Computed values

- W2CoNi (space group C2/m): DFT-PBEsol unit-cell parameter a 8.690 Å, lattice constant b 2.769 Å, c 4.493 Å, calculated density 15.24 g/cm^3, nearest-neighbor distance averaged over all atoms 2.617 Å, conventional unit cell angle β 102.0 degrees
- ordered ZnS0.5Te0.5 (space group No. 160), neutral zinc vacancy (next to 3 S and 1 Te), 28-atom cell: DFT-PBEsol calculated largest Eg near the Fermi energy 0.952 eV, calculated E_gap (HOMO-LUMO) 0.000 eV; vs expt.: undoped ZnS0.5Te0.5 (alloy): band gap 2.36 eV
- La2ZnPtO6 (space group No. 148), neutral lanthanum vacancy, 30-atom cell: DFT-r2SCAN net μ_spin per cell 3 Bohr magnetons, maximum local spin moment 0.542 Bohr magnetons
- Mg2Cd2Zn2Se5S (space group No. 5): DFT-r2SCAN (remark: doubtful: it includes the strain energy of another functional's geometry) formation energy -1.0 eV atom⁻¹
- Hf2Ta2Se7Te (space group No. 6), bismuth incorporated on the selenium sublattice (site 5 of 7), 1 in 14: r2SCAN+D3(BJ) unit-cell parameter a 6.235 Å, lattice constant b 3.643 Å, c 12.91 Å, average distance from the dopant site to its 3 nearest neighbors 3.030 Å, change in cell volume per atom 0.649 %
- Ru3Ir(0001) (space group No. 194), 8.6 Å film: r2SCAN+rVV10 DOS within ~0.2 eV of EF 1.066 states/eV per atom
- potassium trichlorocadmate (KCdCl3) (space group No. 74): DFT-HSE06 calculated largest Eg near the Fermi energy 3.690 eV, calculated E_gap (HOMO-LUMO) 3.690 eV
- Hf2Cu3Ga (space group No. 69), neutral hafnium vacancy (next to 8 Cu, 4 Ga and 2 Hf), 36-atom cell, from the pure elements: DFT-PBEsol formation enthalpy 2.4 eV
- PtAl4Ge(101) (space group No. 123), 10.3 Å film: DFT (LDA) work function φ 4.1 eV
- NaLiSeO4(100) (space group No. 82), 13.2 Å film: DFT-HSE06 calculated min. direct gap 5.844 eV
- Mg2CuAl (space group No. 99), zinc incorporated on the magnesium sublattice (next to 1 Al, 4 Cu and 8 Mg), 1 in 16: rMS-RPBEl DOS within ~0.4 eV of EF 0.339 states/eV per atom
- Fe3Pt4Ni (space group No. 51), copper incorporated on the iron sublattice (site 2 of 3), 1 in 12: DFT-r2SCAN (remark: doubtful: the cells may differ in a second way, such as a distortion that only some of them made, so their differences needn't come from the stated change) unit-cell parameter a 8.726 Å, lattice constant b 5.493 Å, c 4.580 Å, average distance from the dopant site to its 12 nearest neighbors 2.690 Å, change in cell volume per atom 0.066 %
- TiV3N (space group No. 123): DFT-r2SCAN volume 13 A^3/atom
- Ge5S2Se2Te (space group Cm), neutral Ge vacancy (next to 1 S, 3 Se and 2 Te), 30-atom cell, from the pure elements: BLYP (remark: doubtful: it includes the strain energy of another functional's geometry) formation enthalpy -0.2 eV
- Al4NP3(11-20) (space group No. 160), 9.2 Å film: HISS electron affinity 4.2 eV
- SrMg5Se6 (space group No. 12): G0W0+BSE n_BSE(589 nm) 2.570